First-principles data

crystal & symmetry & method & remark & net magnetic moment μ [μB per atom] \\
\hline
Co$_9$Cu$_2$O$_{11}$ & C2/m, No. 12 & r²SCAN+U & - & 0.00 \\
Mn$_2$BeN$_2$ & I4/mmm, No. 139 & r²SCAN & - & 0.00 \\
SrCd2Sb2 & P-3m1 & r²SCAN+rVV10 & - & 0.00 \\
NbSbO$_4$ & Cc, No. 9 & r²SCAN & - & 0.00 \\
In$_2$Ca$_4$Te$_5$ & R-3m, No. 166 & r²SCAN & - & 0.00 \\
ScDyS$_3$ & R32, No. 155 & r²SCAN+rVV10 & 4f moments left out & 0.00 \\
LiVN & P4/nmm & r²SCAN & - & 0.00 \\
CaSi$_5$P$_5$F$_2$ & R3m, No. 160 & r²SCAN+rVV10 & - & 0.00 \\
IrNiEu & Imma, No. 74 & r²SCAN & - & 2.11 \\
BaHf6S8 & P-6 & r²SCAN & - & 0.00 \\
CrBi$_3$O$_6$ & P2$_1$/m, No. 11 & r²SCAN+U & - & 0.00 \\
Dion–Jacobson layered perovskite Nb$_3$Ca$_2$CsO$_{10}$ & P4/mmm, No. 123 & r²SCAN & - & 0.00 \\
Rb$_5$SbO$_4$F$_2$ & Amm2, No. 38 & r²SCAN+rVV10 & - & 0.00 \\
Ca2BN2 & C2/m & r²SCAN & - & 0.00 \\
CoKO$_2$ & P4$_1$2$_1$2, No. 92 & r²SCAN & - & 0.00 \\
Hg$_2$Ag$_5$Cl$_9$ & C2/m, No. 12 & r²SCAN & - & 0.00 \\